Simulation summary

With DD-PBE0 on HSE06 geometries, we obtain for chromium on the hafnium site (Cr(Hf)) in ordered Hf0.5Zr0.5O2 [Pc] (polar orthorhombic phase, Hf and Zr in alternate (001) planes, charge 0, spin 1, about C1 symmetry, nucleus: Hf with 7 O at 2.03 to 2.40 Å, 3.48 Å from the atom with the most spin) (remark: hardly checked against measurements for such a metal; the isotropic part lacks core polarization) an isotropic component of the ¹⁷⁷Hf hyperfine tensor of 1.52 MHz and a ¹⁷⁷Hf anisotropic hyperfine parameter b (A∥ = a + 2b) of 0.15 MHz.